DFT results

the reaction Hf(N(CH3)2)2(Cp)* → Hf(N(CH3)2)(Cp)* + N(CH3)2* on Si-terminated HfSi(210) (axes b < c < a) by harmonic transition-state theory on optB88-vdW//rev-vdW-DF2 (remark: the same calculation in rev-vdW-DF2 missed its lab check on barriers) → log10 of the forward rate constant in s⁻¹ (200 °C) 2.7, log10 of the forward rate constant in s⁻¹ (300 °C) 4.6, log10 of the forward rate constant in s⁻¹ (400 °C) 6.0, log10 of the backward rate constant in s⁻¹ (300 °C, per site at unit coverages) 5.9
bond scission in adsorbed CH<sub>3</sub>CH yielding CH<sub>3</sub>C* + H* on the Si/Ti-terminated (131) plane of the C54 polymorph of TiSi<sub>2</sub> (Miller indices for a < b < c) by harmonic transition-state theory on rev-vdW-DF2 (remark: this method missed its lab check on barriers) → log10 of the forward rate constant in s⁻¹ (200 °C) 5.8, log10 of the forward rate constant in s⁻¹ (300 °C) 7.1, log10 of the forward rate constant in s⁻¹ (400 °C) 8.0, log10 of the backward rate constant in s⁻¹ (300 °C, per site at unit coverages) 8.8